crystal & theory & remark & result \\
\hline
lone Au adatom at a square-microfaceted A step on Cu(111) & transition-state theory on RPBE with r2SCAN+rVV10's prefactor & the same calculation in r2SCAN+rVV10 missed its lab check on barriers; the prefactor is assumed, and may be tenfold off & k_ex,down per path (T = 25 °C) 540000 s⁻¹; k_ex,down per path (T = 100 °C) 1e+07 s⁻¹; k_ex,down per path (T = 250 °C) 2.8e+08 s⁻¹; k_ex,down per path (T = 400 °C) 1.8e+09 s⁻¹ \\
lone Ir adatom at a square-microfaceted A step on Rh(111) & transition-state theory on r2SCAN+rVV10 with PBEsol's prefactor & this method missed its lab check on barriers; the adatom is metastable, as it's lower once it enters or rearranges the surface; the slab's magnetism may be an artefact; the prefactor is assumed, and may be tenfold off; only a scale, as the barrier is under 3 kT & k_ex,down per path (T = 400 °C) 1.4e+11 s⁻¹ \\